Q: What does HSE06 on r²SCAN+rVV10 geometries give for polar orthorhombic (Pca21) HfO₂ with Mg on 6.25% of the cation sites and Nb on 12.5% of the cation sites (at zero stress, one Hf₂₆Nb₄Mg₂O₆₄ SQS realization, spatially uniform switching, roles of polar and spacer layers exchanged) (remark: not checked against measurements; may be too low, as this method's own top may lie elsewhere)?
A: The ΔE_sw (switching barrier) is 21.6 meV per formula unit.

Q: What does DFT-PBEsol give for a Co monomer on Pt(100) (remark: the same calculation in r2SCAN+rVV10 missed its lab check on metal adatoms)?
A: The adatom binding energy relative to the free atom (negative = bound) is -5.435 eV.

Q: What does rev-vdW-DF2 give for the elementary step SiH₃Cl* → SiH₂Cl* + H* on the Si termination of tetragonal MoSi₂(112) at 8.1 nm⁻² Cl precoverage (slab cell with a surface area of 1.24 nm²) (remark: the layer has a lower arrangement that the search missed; the surface itself rearranges; the layer rearranges into a higher form than its reference, and a lower one may exist; may include a further rebuilding of the surface)?
A: The Si-H bond length in the transition state (breaking bond) is 1.87 Å, the magnitude of the TS imaginary frequency with the slab atoms held fixed is 907 cm⁻¹, the transition-state net Bader charge of the adsorbate is -0.23 e and the ZPE correction to E_a,fwd is -0.09 eV.

Q: What does HSE06 ΔSCF on r²SCAN+rVV10 geometries give for a surface O atom (bonded to H and 2 Zr; donating an H bond to I; 0.1 Å above the adsorbate-free surface's top heavy atom) beside reacted HI (split into I (on Zr) and H (on O)) on bare monoclinic ZrO2(-111) (coverage 0.75 per nm²) (remark: its lab check passed, but had no case like this; other products may be lower)?
A: The O 1s BE (vs. E_vac of the adsorbate-free surface, one-point calibration to experiment) is 536.55 eV and the O 1s CLS relative to the substrate component is 1.37 eV.

Q: What does PBEsol on r²SCAN geometries give for solute V atoms in iridium monosilicide (IrSi) [Pnma] (chemical-potential range limited by precipitation of the pure elements or by vacancies forming spontaneously, without other compounds as competing phases) (remark: the same calculation in r2SCAN missed its lab check; this route is in doubt)?
A: The equilibrium activation energy Q for diffusion via Ir vacancies in the Ir-rich limit, measured from its lowest-energy site is 5.39 eV and the Si-rich equilibrium activation enthalpy of diffusion via V_Ir, with its most stable site as the zero of energy is 3.35 eV.

Task: estimate the r²SCAN+rVV10 result for the band of the Si-Ge stretch of GeH3 bonded to Si (mixed with the motion of the slab's own bonds; 2 modes per cell) at the reacting site after the step Ge2H6(g) → GeH3* + GeH3* (at the two atoms of one dimer (bare Si and bare Si)) on Si₀.₅Ge₀.₅(001)-(2×1) with all other surface sites capped by H (2.5 nm² per periodic cell) (remark: not checked against measurements; the product may have lower forms).
Answer: absolute IR intensity A per cell (E-field perpendicular to the surface) 0.0 km/mol

Task: estimate the HSE06 on r²SCAN geometries result for a Zn atom (bonded to 3 O; to 4 O without the defect; 1.87 Å from the defect) at an O vacancy holding one H (charge -1; as H on metal; the missing O was bonded to 1 In and 3 Zn; nearest metals Zn at 1.6 Å, Zn at 1.9 Å, In at 2.1 Å, Zn at 2.5 Å and Zn at 3.1 Å) in non-crystalline In-Zn oxide of metal composition In:Zn = 1:5 (remark: such values missed their lab check; a learned potential made the glass; it may ionize in a larger cell; metals trap two of the electrons, and in HSE06 such forms are almost never as stable as charge +1; the sign means little, as η is near 1).
Answer: ⁶⁷Zn C_Q -26.0 MHz

Q: What does DFT (r2SCAN) give for an O atom (bonded to 3 In and 1 Zn; 3.86 Å from the defect) at interstitial H (charge +1; as a hydroxyl; nearest metals Zn at 2.5 Å, In at 2.7 Å, In at 2.8 Å, In at 2.8 Å and In at 3.4 Å) in amorphous In-Ga-Zn-O (In:Ga:Zn = 10:1:1) (remark: such values missed their lab check; a learned potential made the glass)?
A: The ¹⁷O QCC (C_Q) is 4.22 MHz and the electric field gradient asymmetry parameter is 0.36.

Q: What does DFT (r2SCAN) give for an O atom (bonded to 2 In and 1 Zn at 1.94 to 2.08 Å) in non-crystalline In-Zn oxide of metal composition In:Zn = 5:1 (no defects, quench #3) (remark: such values missed their lab check; a learned potential made the glass)?
A: The ¹⁷O QCC (C_Q) is 3.99 MHz and the electric field gradient asymmetry parameter is 0.19.

Q: What does DFT-PBEsol give for the band of the Mo-O stretch of O bonded to Mo (one mode per cell) at the reacting site after the step MoO2Cl2 → MoO2Cl* + Cl* on bare rutile TiO2(110) (1.1 nm² cell) (remark: not checked against measurements; the product may have lower forms; rough, from few k-points)?
A: The I_IR per cell (in-plane, x + y) is 14 km/mol.

Task: estimate the ωB97X-D3(BJ) result for the reactant complex of the gas-phase ligand exchange NbBr5 + Al(N(CH3)2)3 → Nb(N(CH3)2)Br4 + Al(N(CH3)2)2Br (singlet).
Answer: Nb-Br bond length (bond that breaks during the reaction) 2.51 Å, niobium-bromine bond order from Mayer analysis for the bond that the reaction breaks 1.00, Al-N bond length (bond that breaks during the reaction) 1.82 Å, aluminum-nitrogen bond order from Mayer analysis for the bond that the reaction breaks 0.98, niobium–nitrogen distance for the bond that the reaction forms 4.01 Å and Mayer bond order of the Nb–N bond formed in the reaction 0.06

Q: What does ωB97M-V/SMD//B3LYP-D4 give for Ta–N bond cleavage in TaO(OH)₂-NHTaO(OH)₂ (a cluster model of an oxidized tantalum nitride surface) by H₃PO₄ in aqueous solution (3 added explicit waters, c(etchant) = 1 mol/L, via initial addition of the new group to the metal) (remark: this method missed its lab check; includes the metal's uptake of water; the metal may hold too few waters; forms with a further bridge, which can be much lower, were left out)?
A: The reactant-complex free energy at 25 °C, referenced to the free reactants is -106.0 kJ/mol, the Gibbs free energy of the first transition state (Ta-O bond formation) relative to the separated reactants at 25 °C is -98.9 kJ/mol, the Gibbs free energy of the first intermediate (bond intact, new non-water ligand on the metal) relative to the separated reactants at 25 °C is -149.0 kJ/mol, the G(TS2) − ΣG(isolated reactants) for the Ta–O bond-forming step at 25 °C is -122.3 kJ/mol, the free energy of intermediate 2, with the bond unbroken and a new non-aqua ligand on the metal centre, relative to the isolated reactants at 25 °C is -155.2 kJ/mol and the product-complex free energy at 25 °C, referenced to the free reactants is -184.0 kJ/mol.

Q: What does r²SCAN on HSE06 geometries give for W at the Ga position (W_{Ga}) in α-gallium nitride (charge +1, spin 1, about C3v symmetry, nucleus: N with 3 Ga at 1.98 Å and 1 W at 2.03 Å, 2.03 Å from the atom with the most spin)?
A: The C_Q(¹⁴N) is -0.25 MHz and the spin-up minus spin-down electron count in the atom's Voronoi cell is 0.089 electrons.

Q: What does harmonic transition-state theory on rev-vdW-DF2 give for the reaction SiCH3* → CH3* + Si* on Si-terminated HfSi(210) (axes b < c < a) (remark: this method missed its lab check on barriers)?
A: The log10 of the forward rate constant in s⁻¹ at 200 °C is 5.4, the log10 of the forward rate constant in s⁻¹ at 300 °C is 6.6, the log10 of the forward rate constant in s⁻¹ at 400 °C is 7.5 and the log₁₀(k_−1/s⁻¹), reverse step, per site with θ = 1 for each reacting adsorbate, T = 300 °C is 9.1.

Task: estimate the rev-vdW-DF2 result for Al(N(CH3)2)3 adsorbed on Al-terminated θ-CuAl2(001) precovered with 6.6 I per nm² (slab cell with a surface area of 1.83 nm²).
Answer: longest aluminum-nitrogen bond length in the adsorbate 1.80 Å and C–N bond length in the adsorbate 1.45 Å

Q: What does DFT (r2SCAN) give for MgZnO₂ (Pmc2₁) containing 6.6×10²⁰ cm⁻³ Al dopants on Mg sites (Al occupancy of 3.12% of the Mg sites) (ordered alloy supercell, periodic charge-neutral doping, pristine r2SCAN lattice constants, SOC not included) (remark: not checked against measurements)?
A: The Fermi level position above the conduction band edge of the undoped host in the rigid-band approximation (RBA) at the same electron count is 0.752 eV and the N(E_F) of the undoped host with rigid bands filled to the same electron concentration is 1.6e+21 per eV per cm³.

Task: estimate the LAK with a full core hole on r²SCAN geometries result for an O atom (neighbours Zn at 1.99 Å (which has 4 O), In at 2.14 Å (5 O), In at 2.23 Å (6 O), In at 2.34 Å (6 O)) in amorphous In-Ga-Zn-O (In:Ga:Zn = 4:1:1) (defect-free, melt-quenched sample 6, broadened by 1 eV, energy scale aligned to the experimental peak of ZnO) (remark: not checked against measurements; a learned potential made the glass).
Answer: cross section at the 1st of 4 maxima in the O K-edge NEXAFS spectrum 0.89 Mb, O K-edge XANES peak height (absolute cross section, 2nd of 4 peaks) 0.89 Mb, photoabsorption cross-section σ at the 3rd of 4 O K-edge peaks 0.60 Mb and cross section at the 4th of 4 maxima in the O K-edge XANES 0.34 Mb

Q: What does DFT (r2SCAN) give for Cu at the Ga position (Cu_{Ga}) in 3C-gallium phosphide (total magnetic moment 2 μB for q = 0 and 1 μB for q = -1) (remark: from an extrapolated curve; such barriers missed their lab check, and real ones can be far lower)?
A: The classical hole trapping barrier from configuration-coordinate potential energy curves, defect charge -1 before capture is 0.15 eV.

Q: What does B2GP-PLYP-D3(BJ)//ωB97X-D3(BJ) give for the gas-phase dissociative ionization e⁻ + P(OH)(OiPr)2 → P(OiPr)2 + OH⁺ + 2 e⁻ (remark: not checked against measurements)?
A: The thermodynamic energy threshold E_thr at 0 K is 17.30 eV.

Task: estimate the HSE06 on r²SCAN geometries result for an O atom (bonded to 2 In and 2 Zn; 2.98 Å from the defect) at an O vacancy holding two H (charge +2; as one H on metal and a hydroxyl; the missing O was bonded to 2 Ga and 1 Zn; nearest metals Ga at 1.7 Å, Zn at 2.1 Å, Ga at 2.9 Å, Ga at 3.1 Å and Zn at 3.3 Å) in amorphous In-Ga-Zn-O (In:Ga:Zn = 1:2:1) (remark: such values missed their lab check; a learned potential made the glass; includes a lasting rearrangement of the glass).
Answer: ¹⁷O QCC (C_Q) 1.85 MHz

Task: estimate the BEEF-vdW on rev-vdW-DF2 geometries result for an ordered monolayer of the carboxylic acid C19H38O2 (R-COOH → RCOO* + ½ H2, R = octadecyl) on bare ZrN(100) surface (coverage 3.82 molecules nm⁻², 2 per surface cell) (remark: this kind of calculation missed its lab check; such changes were mostly too negative).
Answer: overlayer-induced change in work function ΔW 0.25 eV

Q: What does rev-vdW-DF2 give for the reaction Mo((CH3)3CN)2Cl2* → Mo((CH3)3CN)Cl2* + (CH3)3CN* on Mo(110) precovered with 2.3 (CH3)3CN per nm² (slab cell with a surface area of 1.75 nm²) (remark: this method missed its lab check on clean surfaces' barriers; it may split as it lands; the barrier may be too high, as the path starts above the reactants' lowest state)?
A: The intrinsic activation energy of the surface step, from the adsorbed reactant is 1.53 eV.

Task: estimate the LAK on r²SCAN geometries result for an O atom (neighbours Ga at 1.84 Å (which has 4 O), In at 2.10 Å (5 O), In at 2.12 Å (6 O); 3.93 Å from the defect) at an O vacancy holding one H (charge 0; as H on metal; the missing O was bonded to 1 In and 2 Ga; nearest metals Ga at 1.7 Å, Ga at 1.9 Å, Ga at 3.0 Å, Ga at 3.2 Å and In at 3.3 Å) in amorphous In-Ga oxide (In:Ga = 1:2) (remark: not checked against measurements; a learned potential made the glass; it may ionize in a larger cell; this form is never the stable one in HSE06).
Answer: one-third of the trace of the ¹⁷O hyperfine tensor -54.6 MHz, ¹⁷O hyperfine principal value (smallest in magnitude) -46.6 MHz, intermediate-magnitude principal component of the oxygen-17 hyperfine interaction -47.0 MHz and largest-magnitude principal component of the oxygen-17 hyperfine interaction -70.1 MHz

Task: estimate the rev-vdW-DF2 result for the SiHCl₃* → SiHCl₂* + Cl* reaction on dmap-precovered (1.9 dmap/nm²) NiSi(111) with Ni/Si termination (1.54 nm² cell, dmap: 1-dimethylamino-2-propoxide) (remark: this method missed its lab check on clean surfaces' barriers; the layer has a lower arrangement that the search missed; any barrier to entering the layer is left out; the saddle is mainly another motion than the bond's breaking).
Answer: E_TS relative to the gas-phase reactant 0.05 eV

Q: What does rev-vdW-DF2 give for the band of the C-C stretch of CH3 bonded to C (mixed with the C-C stretch of C bonded to three C and Ru; the lower in wavenumber of 2 such; one mode per cell) at the reacting site after the step Ru(dmbd)(CO)3 → Ru(dmbd)(CO)2* + CO* (dmbd = 2,3-dimethylbutadiene) on clean W(110) surface (1.1 nm² per periodic cell) (remark: such values missed their lab check in r2SCAN+rVV10; the product may have lower forms)?
A: The harmonic normal-mode frequency is 715 cm⁻¹.

Task: estimate the DFT (r2SCAN) result for Cl substituting for Ir at the metastable form of the coincidence interface of IrAl(110) with O-terminated α-quartz SiO2(0001) (one solute atom per 1.27 nm², matched at 10:6 surface cells, rotated by 0°, SiO2 strained by 1.4% and -0.6%) (remark: this method missed its lab check; an idealized interface, with no sites tried inside the SiO2; the partner has distorted; the clean interface may be only metastable; the host has moments that may be an artifact; the fracture surfaces are metastable; the conductor would break within itself first; the bare oxygen-rich face may have a lower form).
Answer: change in ideal work of separation per segregant atom, Rice-Wang thermodynamic model, segregant on the IrAl fracture surface (negative if embrittling) -1.46 eV and W_sep(segregated) − W_sep(clean) per unit area, solute on the IrAl fracture surface -0.18 J/m²

Task: estimate the DD-PBE0 on HSE06 geometries result for a Hf–Sn defect pair (Hf_{Si}–Sn_{Si}) in quartz (silica) [P3₂21] (charge -1, spin 1/2, about C1 symmetry, nucleus: Sn with 4 O at 1.99 to 2.06 Å, part of the defect and with the most spin) (remark: a lower, rearranged state exists; the isotropic part lacks core polarization).
Answer: isotropic ¹¹⁹Sn hyperfine coupling constant A_iso -14479 MHz and anisotropic ¹¹⁹Sn hyperfine coupling constant b (A∥ = a + 2b) -245 MHz

Task: estimate the DFT (r2SCAN) result for a Nb interstitial (Nbᵢ) in zirconium disilicide (ZrSi₂) [Cmcm].
Answer: q_Bader(Nb) 0.18 e, Nb magnetic moment 0 Bohr magnetons, defect relaxation volume 29.3 Å3, minimum Nb-Si distance 2.38 Å and minimum Nb-Zr distance 2.89 Å

Q: What does PBEsol ΔSCF on r²SCAN+rVV10 geometries give for a surface O atom (bonded to 2 La, and to Al of the adsorbate; 0.1 Å below the adsorbate-free surface's top heavy atom; one of 2 alike) beside the adsorbed product of the step O-H* + O-AlMeCl* → (O)2AlCl* + CH4 (earlier: AlMe2Cl monomer binds at O-H and loses Me as CH4) on hydroxyl-covered hexagonal La₂O₃(0001) bearing 10.0 OH groups per square nanometer (surface coverage 0.83 nm⁻²) (remark: its lab check passed, but had no case like this; one of several forms of this termination; the surface is metastable, as it has a lower form; the substrate's O line converged slowly; the product may have lower forms; a little less sure, as it converged slowly)?
A: The O 1s CLS relative to the substrate component is 0.35 eV.

Task: estimate the rev-vdW-DF2 result for an ordered monolayer of the sulfonic acid C6H6O3S (R-SO3H → RSO3* + H*, R = phenyl, H* on a surface anion) on bare tetragonal SrTiO3(001), SrO-ended (coverage 2.2 molecules nm⁻², 2 per surface cell) (remark: this kind of calculation missed its lab check).
Answer: monolayer height, measured from the uncoated surface's highest atom to the molecules' highest atom with H omitted 5.7 Å

Q: What does LC-ωPBE-D3(BJ)/SMD//B3LYP-D4 give for the reaction of the OH⁻ anion with Si(OH)₃–Ge(GeH₃)₃ (model compound for SiGe) that cleaves the Si–Ge linkage in water (associative attack at 1 molar etchant, with 3 more water molecules included explicitly) (remark: this method missed its lab check)?
A: The reactant-complex free energy at 25 °C, referenced to the free reactants is -10.6 kJ/mol, the Gibbs free energy of the first transition state (Si-O bond formation) relative to the separated reactants at 25 °C is 42.8 kJ/mol, the Gibbs energy change from the separated reactants to the first intermediate (adduct) at 25 °C is 13.7 kJ/mol, the free energy of intermediate 2, with the bond cleaved and a new group on the centre, relative to the isolated reactants at 25 °C is -34.5 kJ/mol, the Gibbs free energy change at 25 °C from the isolated reactants to the third transition state (transfer of hydrogen) is -22.3 kJ/mol and the product-complex free energy at 25 °C, referenced to the free reactants is -92.3 kJ/mol.

Task: estimate the r²SCAN+rVV10 result for the band of the bend of NH bonded to two Si (mixed with the bend of CH bonded to two C and Ru; 2 modes per cell) at the reacting site after the step N-H* + Ru(EtCp)(dmpd) → N-Ru(EtCp)* + Hdmpd (dmpd = 2,4-dimethylpentadienyl) on (0001) face of beta-Si₃N₄ carrying 6.0 NH₂ sites and 6.0 NH sites per nm² (1.5 nm² per periodic cell) (remark: such values missed their lab check in r2SCAN+rVV10; the product may have lower forms).
Answer: intensity-weighted harmonic frequency ΣI_iω_i/ΣI_i 1212 cm⁻¹